{"formula": "wurtzite AlN", "sg": "P63mc", "case": "Nb substituting for Al, 1 in 24", "xc": "r²SCAN50", "remark": "doubtful", "theoretical widest band gap in the vicinity of the Fermi level [eV]": 5.464, "expt.": "undoped AlN (P63mc): band gap 6.3 eV (direct)"}
{"formula": "V-Mn-Ir compound V₃MnIr₄", "sg": "Cmmm", "case": "Ag(Ir) defect (site 2 of 2), 1 in 16", "xc": "GGA-PBEsol", "remark": "doubtful", "substitution energy E_sub [eV]": 1.98}
{"formula": "strontium silver sulfide SrAg₂S₂", "sg": "P3̄m1", "case": "(0001) surface plane, 6.9 Å film", "xc": "r²SCAN", "VBM depth below vacuum [eV]": 4.59}
{"formula": "Sr-Ag-Bi compound SrAgBi", "sg": "P4/nmm", "case": "(001) surface plane, 22.5 Å film", "xc": "HSE03", "theoretical band-gap energy [eV]": 0.00}
{"formula": "ullmannite-type IrBiTe", "xc": "WC", "remark": "doubtful: it includes the strain energy of another functional's geometry", "E_f [eV/atom]": -0.22}
{"formula": "Mg-Ru compound Mg₃Ru", "sg": "I4/mmm", "xc": "GGA-PBEsol", "mean density of states in a window of roughly ±0.4 eV centred on E_F [states/eV per atom]": 0.562}
{"formula": "Sr2Au2Al", "sg": "C2/m", "case": "neutral Al vacancy, 30-atom cell, from the pure elements", "xc": "vdW-DF-cx", "remark": "doubtful: it includes the strain energy of another functional's geometry", "formation energy [eV]": 1.28}
{"formula": "V4Ru4Ir5", "sg": "I4/m", "xc": "HSE12s", "theoretical band-gap energy [eV]": 0.00}
{"formula": "Ir5Co9", "sg": "P3m1", "case": "Mn substituting for Co (site 2 of 9), 11.1% Mn", "xc": "PBEsol+DMFT", "largest long-lived d-shell local moment in the paramagnetic state [μB]": 0.867, "largest equal-time local magnetic moment of any d shell [μB]": 2.139}
{"formula": "Cr-Co compound CrCo₃", "sg": "I4/mmm", "xc": "SevenNet-0 (machine-learned potential)", "modulus of rigidity (Hill average) [GPa]": 53.42, "aggregate Young's modulus Y (VRH) [GPa]": 145.5, "elastic constant C11 [GPa]": 198.1, "elastic constant C12 [GPa]": 153.9, "elastic constant C13 [GPa]": 166.6, "elastic constant C33 [GPa]": 224.8}
{"formula": "barium lead tin oxide Ba₃PbSn₂O₉", "sg": "P3̄m1", "case": "V(Ba)× defect (site 2 of 2), 30-atom cell, from the pure elements", "xc": "vdW-DF-cx", "remark": "doubtful: it includes the strain energy of another functional's geometry", "formation energy [eV]": 10.13}
{"formula": "ordered BaMnRhAs₁.₅P₀.₅", "sg": "C2", "xc": "r²SCAN", "remark": "doubtful: it includes the strain energy of another functional's geometry", "formation energy referenced to the I4̄m2 phases of BaMnRhP₂ and BaMnRhAs₂ [meV per atom]": 118.4}
{"formula": "rubidium copper tantalum selenide Rb₂CuTaSe₄", "sg": "Fddd", "xc": "r²SCAN+SOC", "remark": "doubtful: it includes the strain energy of another functional's geometry", "E_f [eV/atom]": -1.14}
{"formula": "Y-Sc-Pd compound YScPd₂", "sg": "Immm", "xc": "r²SCAN", "average volume per atom [A^3/atom]": 19.7}
{"formula": "Cd₂Zn₄S₅Se", "sg": "Cm", "xc": "GGA-PBEsol", "theoretical widest band gap in the vicinity of the Fermi level [eV]": 1.182, "theoretical energy separation between the highest filled and lowest empty states [eV]": 1.182}
{"formula": "Ag3InAl2Se6", "sg": "I-4", "case": "Zn substituting for Al (site 3 of 3), 1 in 4", "xc": "r²SCAN+rVV10", "remark": "doubtful: it includes the strain energy of another functional's geometry", "substitution energy E_sub [eV]": 1.61}